Calculated properties

crystal  space group  theory  result
Bi3As5Te6  Pm  PET-OMat-S+D3(BJ) (machine-learned potential)  aggregate shear-wave velocity V_S 1.728 km s⁻¹; Debye temperature (elastic) 187.7 K
Nb4MoW3B4  Cm  PET-MAD-S 1.6 (machine-learned potential)  aggregate shear-wave velocity V_S 3.717 km s⁻¹; Debye temperature (elastic) 522.3 K
Mg4HgCdS4Se2  Pm  r²SCAN  aggregate shear-wave velocity V_S 2.142 km s⁻¹; Debye temperature (elastic) 246.2 K
ZnCd5S2SeTe3  Cm  PET-OMat-S (machine-learned potential)  aggregate shear-wave velocity V_S 1.746 km s⁻¹; Debye temperature (elastic) 186.5 K
Zn2PdAg3Si4  C2  PBEsol  aggregate shear-wave velocity V_S 2.156 km s⁻¹; Debye temperature (elastic) 281.4 K
In4Pd8Ti6ZrHfSb4  C2  MACE-MPA-0+D3(BJ) (machine-learned potential)  aggregate shear-wave velocity V_S 2.132 km s⁻¹; Debye temperature (elastic) 265.1 K
La2Cu4AsP3  Amm2  MACE-MPA-0 (machine-learned potential)  aggregate shear-wave velocity V_S 2.349 km s⁻¹; Debye temperature (elastic) 301.8 K
Sn2KSe2S2  P1  PET-MAD-S 1.6 (machine-learned potential)  aggregate shear-wave velocity V_S 1.494 km s⁻¹; Debye temperature (elastic) 157.1 K
Sn4CuAuPd  P2/m  PET-MAD-S 1.6 (machine-learned potential)  aggregate shear-wave velocity V_S 1.668 km s⁻¹; Debye temperature (elastic) 200.2 K
W3Mo3Si2  R32  r²SCAN  aggregate shear-wave velocity V_S 3.420 km s⁻¹; Debye temperature (elastic) 462.9 K
Ba8N4BrClI2  P2/m  SevenNet-0 (machine-learned potential)  aggregate shear-wave velocity V_S 1.703 km s⁻¹; Debye temperature (elastic) 181.0 K
Nb5Ta3Si6  Amm2  SevenNet-l3i5 (machine-learned potential)  aggregate shear-wave velocity V_S 2.037 km s⁻¹; Debye temperature (elastic) 271.8 K
In2AlGaCo3  C2/m  SevenNet-l3i5 (machine-learned potential)  aggregate shear-wave velocity V_S 2.418 km s⁻¹; Debye temperature (elastic) 326.1 K
In6Se3S5  Cm  r²SCAN  aggregate shear-wave velocity V_S 1.353 km s⁻¹; Debye temperature (elastic) 155.6 K
Ti2CoNiSi2  Pmc21  PET-OMat-S (machine-learned potential)  aggregate shear-wave velocity V_S 4.026 km s⁻¹; Debye temperature (elastic) 565.7 K
Al5As2Sb3  Cm  PET-MAD-S 1.6+D3(BJ) (machine-learned potential)  aggregate shear-wave velocity V_S 2.810 km s⁻¹; Debye temperature (elastic) 312.8 K
Mg2AlGa3Te8  C2  MACE-MPA-0+D3(BJ) (machine-learned potential)  aggregate shear-wave velocity V_S 1.801 km s⁻¹; Debye temperature (elastic) 189.2 K
Mo3Ta3C5N  P2  r²SCAN  aggregate shear-wave velocity V_S 4.215 km s⁻¹; Debye temperature (elastic) 629.9 K
Ru2ZnCa7O12  R32  SevenNet-l3i5 (machine-learned potential)  aggregate shear-wave velocity V_S 3.003 km s⁻¹; Debye temperature (elastic) 429.1 K
SrAlGaS4  I222  LDA  aggregate shear-wave velocity V_S 2.867 km s⁻¹; Debye temperature (elastic) 337.9 K; SrAl2S4–SrGa2S4 mixing energy (I422 endmembers as reference) -0.033 meV atom⁻¹
Au4Pd3  Immm  PBEsol  aggregate shear-wave velocity V_S 1.727 km s⁻¹; Debye temperature (elastic) 230.8 K
NpLi3NaO5  Cm  MACE-MPA-0 (machine-learned potential)  aggregate shear-wave velocity V_S 2.330 km s⁻¹; Debye temperature (elastic) 345.3 K
Fe4Nb2Zr2As3P  Pm  PET-OMat-S (machine-learned potential)  aggregate shear-wave velocity V_S 3.344 km s⁻¹; Debye temperature (elastic) 457.1 K
Pd3Ag5Pt2Nb2  Cm  PET-MAD-S 1.6 (machine-learned potential)  aggregate shear-wave velocity V_S 1.854 km s⁻¹; Debye temperature (elastic) 244.8 K